DFT results

crystal	symmetry	case	method	remark	result
SiPb	P6_3/mmc	-	PBEsol	doubtful	average Fermi velocity 10.06 10⁵ m/s
In2NAs	R3m	-3% isotropic strain within the (0001) plane	PBEsol	doubtful	average Fermi velocity 3.582 10⁵ m/s
CuSiSb2	P4/mmm	at p = 2 GPa	AM05	doubtful	average Fermi velocity 10.16 10⁵ m/s
PtAg	P6_3/mmc	constrained to the CoAg lattice	LDA	-	average Fermi velocity 9.169 10⁵ m/s
ordered W0.5Mo0.5N	P3m1	-	PBEsol	doubtful	average Fermi velocity 3.526 10⁵ m/s
CoNiSnSi	P4mm	-1.5% isotropic strain within the (001) plane	PBEsol+SOC	-	average Fermi velocity 3.559 10⁵ m/s
CuNi	P-6m2	constrained to the PdNi lattice	LDA	-	average Fermi velocity 2.779 10⁵ m/s; maximum spin magnetic moment on a single atom 0.136 μ_B
Pd3Cu	Cmmm	-	r2SCAN	doubtful	average Fermi velocity 3.545 10⁵ m/s
moncheite (platinum ditelluride)	-	-1% isotropic strain within the (10-10) plane	PBE+D3(BJ)	doubtful	average Fermi velocity 5.452 10⁵ m/s
manganese germanium nitride	P3m1	-2% isotropic strain within the (0001) plane	PBE	not the ground state	average Fermi velocity 2.635 10⁵ m/s; ⟨σ∥⟩ (tension positive) -5.338 GPa
CdAl	R-3m	-	PBEsol	doubtful	average Fermi velocity 13.38 10⁵ m/s
TiVMnFe	P4mm	at p = 2.5 GPa	LAK	-	average Fermi velocity 4.454 10⁵ m/s
AgZn	P4/mmm	-	PBE	doubtful: the k-mesh, or the interpolation on it, may be too coarse	average Fermi velocity 14.54 10⁵ m/s; energy relative to the CsCl-type phase -3.04 meV/atom
4H-gold	P6_3/mmc	-0.75% [0001] uniaxial strain	PBEsol	-	average Fermi velocity 12.89 10⁵ m/s; strain-induced change in total energy 0.323 meV/atom; uniaxial stress σ (positive in tension) -0.479 GPa
ZrN	P63/mmc	-	LDA	doubtful	average Fermi velocity 4.749 10⁵ m/s
CdSnSe2	P4mm	-	LDA	-	average Fermi velocity 4.254 10⁵ m/s